First-principles data

* FeNiZn2 (space group No. 123), (110) slab, 5.5 Å film: r2SCAN average nearest-neighbor distance 2.455 Å, geometric slab thickness excluding atomic radii 3.811 Å, separation of the closest pair of atoms 2.404 Å
* B4PAs2Sb (space group No. 8), (010) slab, 8.5 Å film: r2SCAN average nearest-neighbor distance 2.010 Å, geometric slab thickness excluding atomic radii 7.585 Å, separation of the closest pair of atoms 1.897 Å
* Cd2HgSe2Te (space group P3m1), (11-20) surface, 6.6 Å film: r2SCAN average nearest-neighbor distance 2.649 Å, geometric slab thickness excluding atomic radii 5.153 Å, separation of the closest pair of atoms 2.594 Å
* L21 MgNi2Sb, (110) slab, 8.6 Å film: r2SCAN average nearest-neighbor distance 2.563 Å, geometric slab thickness excluding atomic radii 6.968 Å, separation of the closest pair of atoms 2.493 Å
* BaZnO2 (space group No. 33), (100) slab, 12.6 Å film: r2SCAN average nearest-neighbor distance 2.061 Å, geometric slab thickness excluding atomic radii 12.14 Å, separation of the closest pair of atoms 1.866 Å
* BaIr4In6, (001) surface slab, about 10 Å thick (on the ordered crystal's own axes), with Mg for the outermost In: PBEsol average nearest-neighbor distance 2.662 Å, geometric thickness (center to center of the outermost atoms) 8.684 Å, d_NN between a substituted site and the rest of the film 2.645 Å
* SrPtAs (space group I41md), (110) surface, 13.6 Å film: r2SCAN average nearest-neighbor distance 2.687 Å, geometric slab thickness excluding atomic radii 12.36 Å, separation of the closest pair of atoms 2.385 Å
* MgLaY, (100) surface slab, about 8 Å thick, with Zn for the outermost Mg: PBEsol average nearest-neighbor distance 3.133 Å, geometric thickness (center to center of the outermost atoms) 5.551 Å, d_NN between a substituted site and the rest of the film 2.910 Å
* LaAsP (space group No. 14), (010) slab, 13.4 Å film: r2SCAN average nearest-neighbor distance 2.559 Å, geometric slab thickness excluding atomic radii 11.70 Å, separation of the closest pair of atoms 2.302 Å
* ZnO (space group No. 62), (100) slab, 14.2 Å film: HSE06 average nearest-neighbor distance 1.920 Å, geometric slab thickness excluding atomic radii 12.15 Å, separation of the closest pair of atoms 1.847 Å
* Pd5Au7, (100) surface slab, about 13 Å thick ({10-12} on the underlying hexagonal axes), with Cd for the outermost Au: PBEsol average nearest-neighbor distance 2.785 Å, geometric thickness (center to center of the outermost atoms) 11.23 Å, d_NN between a substituted site and the rest of the film 2.804 Å
* Ca2MgIn6, (10-10) film, about 11 Å thick (on the ordered crystal's own axes), with Tl for the outermost In: PBEsol average nearest-neighbor distance 3.022 Å, geometric thickness (center to center of the outermost atoms) 9.816 Å, d_NN between a substituted site and the rest of the film 2.963 Å